compound; space group; system; method; remark; result
amorphous HfO2 with 6.7 OH per nm²; -; reaction Hf(MeCp)2Me(OMe) → Hf(MeCp)2(OMe)* + Me* (Hf(MeCp)2Me(OMe) = methoxo(methyl)bis(methylcyclopentadienyl)hafnium), 1.19 nm² cell; rev-vdW-DF2//r2SCAN+rVV10; "r2SCAN+rVV10 missed its lab check on barriers; a lower path may exist; one patch of a glass that a learned potential made; other bonds change too"; "activation barrier (from the adsorbed state) 1.70 eV; transition-state energy (relative to the separated reactants) 0.39 eV"
interstitial H in amorphous In-Ga-Zn-O with an In:Ga:Zn atomic ratio of 5:1:3; -; -; DD-PBE0; "a learned potential made the glass; not checked against measurements; some of its traps are shallow in r2SCAN, and may ionise in a larger cell"; "standard deviation over sites of the transition level (+1/-1) 0.19 eV; standard deviation over sites of the transition level (+1/-1, after any downhill hop at each charge) 0.21 eV"
the reaction Rh(acac)(cod)* → Rh(cyclo[CH2CH2CHCHCH2CHCHCH])(acac)* + H* on Rh(111); -; acac: acetylacetonate, cod: 1,5-cyclooctadiene; r2SCAN+rVV10//rev-vdW-DF2; "the same calculation in rev-vdW-DF2 missed its lab check; the slab's lower magnetic state isn't used"; "activation barrier from the adsorbed reactant 0.71 eV; energy of the transition state relative to the gas-phase reactant -2.67 eV"
bare molybdenum (110) substrate; -; "band of the up-and-down vibration of H bonded to three Mo (mixed with the in-plane vibration of H bonded to three Mo; one mode per cell) at the reacting site after the step EtSH → SEt* + H* (EtSH dissociates at a bond to H), 1.1 nm² cell"; PBEsol; "such values missed their lab check in r2SCAN+rVV10; the product may have lower forms"; harmonic wavenumber 1241 cm-1
gas-phase dissociative electron attachment e⁻ + SiCpH2 → SiCpH⁻ (rearranged) + H; -; -; r2SCAN-D4//ωB97X-D3(BJ); not checked against measurements; thermochemical threshold energy at 0 K 1.64 eV
gaseous Ti(SiH3)4; -; name: tetrakis(silyl)titanium; binary-encounter-Bethe (BEB) theory on Hartree-Fock orbitals with an ωB97M-V threshold; "not checked against measurements; Hartree-Fock's electronic state may differ from DFT's"; "electron-impact ionization rate coefficient (Maxwellian electrons, kT = 2 eV) 1e-15 m³/s; electron-impact ionization rate coefficient (Maxwellian electrons, kT = 3 eV) 6.9e-15 m³/s; electron-impact ionization rate coefficient (Maxwellian electrons, kT = 5 eV) 4e-14 m³/s; electron-impact ionization rate coefficient (Maxwellian electrons, kT = 10 eV) 1.8e-13 m³/s"
Ta2N; P-31m; H migration by the interstitial mechanism; r2SCAN+rVV10 on rescaled r2SCAN geometries; "not checked against measurements; reaching this path from the most stable site may cost more"; "migration barrier for diffusion within the (001) plane (without zero-point energy) 0.47 eV; migration barrier for diffusion within the (001) plane (with zero-point energy from r2SCAN) 0.55 eV"
ordered Hf0.5Zr0.5O2; #7; F_O-W_Hf, an ordered alloy, in its lowest form at each charge; HSE06; "the supercell may bias an open shell's anisotropy; not checked against measurements"; "slope of the formation energy with tensile biaxial strain in the (001) plane (charge 0) -37 meV/%; slope of the formation energy with tensile strain under uniaxial stress along [100] (charge 0) -26 meV/%"
O⁺ fragment ion production via e⁻ + FeOBr → FeBr + O⁺ + 2e⁻ in the gas phase; -; -; CCSD(T)//ωB97X-D3(BJ); "not checked against measurements; a large triples correction; a ground state's spin is unsure"; thermochemical threshold energy at 0 K 18.34 eV
amorphous SiO2 with a surface OH density of 4.1 nm⁻²; -; "C atom (in a molecule with no bond to the surface; bonded to 2 C and 2 Co) of intact adsorbed dicobalt hexacarbonyl tert-butylacetylene, coverage 0.69 per nm²"; HSE06 ΔSCF on r2SCAN+rVV10 geometries; "not checked against measurements; one small patch, and a learned potential made the glass; the surface is metastable, as it has a lower form"; core-level C 1s binding-energy shift (relative to C bonded to 2 C and 2 Co in gaseous CCTBA) -0.61 eV
3C-SiC; -; Zn_i center, charge +2; r2SCAN + T-matrix; "not checked against measurements; the defect's scattering is probably a little low; a weak resonance can come from the cell's size"; resonant phonon-scattering frequency 5.2 THz
dissociation of adsorbed NH2 into adsorbed NH and adsorbed H on the Ru/Si-terminated (110) surface of CsCl-type RuSi; -; -; RPBE//rev-vdW-DF2; not checked against measurements; reaction energy (each species adsorbed separately) 0.22 eV
wurtzite AlN with Ga on 4.17% of the cation sites and La on 4.17% of the cation sites; -; stress-free, one quasi-random Al44Ga2La2N48 cell; r2SCAN+rVV10; -; "mean Bader charge of Al 2.50 e; mean Bader charge of Ga 1.64 e; mean Bader charge of La 1.81 e; mean Bader charge of N -2.43 e"
amorphous In-Ga-Zn oxide (In:Ga:Zn = 2:1:1); -; O atom (bonded to 2 In and 1 Zn at 1.91 to 2.11 Å), defect-free, quenched sample 2; HSE06 on r2SCAN geometries; "such values missed their lab check; a learned potential made the glass"; quadrupole coupling C_Q of ¹⁷O 4.67 MHz
atomic N adsorbed on TiN(111), with a full layer of O in the places of the next N; -; coverage 1.08 per nm²; RPBE; "an idealized termination; a bond of the surface opens"; shortest bond from adsorbate N to surface Ti 1.99 Å
amorphous In-Ga-Zn oxide (In:Ga:Zn = 1:3:2); -; "Ga atom (bonded to 4 O; 2.94 Å from the defect) at interstitial H (charge -1; as H on metal; nearest metals Zn at 1.6 Å, Ga at 1.8 Å, Zn at 2.8 Å, Zn at 2.9 Å and Ga at 2.9 Å)"; HSE06 on r2SCAN geometries; "such values missed their lab check; a learned potential made the glass; usually not the lowest form at this charge"; quadrupole coupling C_Q of ⁷¹Ga 15.6 MHz
cuprite (Cu2O); -; Cl_O center, in its lowest form at each charge; r2SCAN; not checked against measurements; "lowest principal value of the elastic dipole (positive if it expands the crystal) (charge +1, Fermi level at the valence band top) 13.3 eV; middle principal value of the elastic dipole (positive if it expands the crystal) (charge +1, Fermi level at the valence band top) 13.8 eV; highest principal value of the elastic dipole (positive if it expands the crystal) (charge +1, Fermi level at the valence band top) 13.8 eV"
bare W(110); -; "reaction C11H19O2* + H2O → Hthd + OH* at a full inhibitor layer of 2,2,6,6-tetramethyl-3,5-heptanedione (enol) (bound by Hthd → C11H19O2* + ½ H2; 1.3 per nm²), 1.48 nm² cell"; r2SCAN+rVV10; "this method missed its lab check on layers' densities and losses; a higher saddle may lie on the way"; "activation barrier (from the adsorbed state) 0.61 eV; transition-state energy (relative to the separated reactants) -0.05 eV"
one Mn atom on defect-free freestanding single-layer 1T-HfSe2; -; -; r2SCAN+rVV10; "this method missed its lab check; may not be converged"; "binding energy (at its deepest site, against the free atom, positive if bound) 2.08 eV; energy relative to the free atom (at the transition state for passing through) 0.07 eV; energy relative to bulk Mn (at its deepest site) 1.38 eV; energy relative to bulk Mn (at the transition state for passing through) 3.53 eV"
BeSe; #216; coherent twin boundary with (111) as the twin plane, a rotation twin, repeated every 36 Å; HSE06 on r2SCAN geometries; "not checked against measurements; a shift away from the gap comes only from the repetition"; "computed band gap narrowing -0.044 eV; valence band edge relative to the perfect crystal's 0.009 eV; conduction band edge relative to the perfect crystal's 0.053 eV"
gas-phase dissociative electron attachment e⁻ + ZnCl(NEtMe) → ZnCl⁻ + NEtMe; -; -; CCSD(T)//ωB97X-D3(BJ); not checked against measurements; thermochemical threshold energy at 0 K 1.02 eV
Ru(acac)2(CO)2 adsorbed on Ru(0001) precovered with 12.6 Si per nm²; -; 1.59 nm² cell, acac: acetylacetonate; optB88-vdW//rev-vdW-DF2; "the same calculation in rev-vdW-DF2 missed its lab check on clean surfaces; the surface itself rearranges; an adsorbed state may be short-lived; the layer has a lower arrangement that the search missed; the search may have missed a lower arrangement of the layer; it binds differently on the clean surface"; change in adsorption energy from the clean surface (positive if weaker) 1.77 eV
thermal atomic layer deposition of CoAl from CoCl2 followed by Al(CH3)3 on the mixed Al/Co-terminated CoAl(110) surface; -; doses: 10 Pa for 2 s then 100 Pa for 10 s, with 5 s purges; a mean-field microkinetic model on optB88-vdW//rev-vdW-DF2 (worse than guessing on published processes); "this model missed its lab check; growth from the precursor alone may be false; no growth of CoAl, with solid C favoured; that may be false, as this functional puts deposition too far uphill"; "net Al growth per cycle (200 °C) 0.00 atoms/nm²; net Co growth per cycle (200 °C) 0.00 atoms/nm²"
gaseous SiH3(Me-amd); -; name: (N,N'-dimethylacetamidinato)silane; binary-encounter-Bethe (BEB) theory on Hartree-Fock orbitals with an ωB97M-V threshold; not checked against measurements; "electron-impact ionization rate coefficient (Maxwellian electrons, kT = 2 eV) 5.1e-16 m³/s; electron-impact ionization rate coefficient (Maxwellian electrons, kT = 3 eV) 3.6e-15 m³/s; electron-impact ionization rate coefficient (Maxwellian electrons, kT = 5 eV) 2.3e-14 m³/s; electron-impact ionization rate coefficient (Maxwellian electrons, kT = 10 eV) 1.2e-13 m³/s"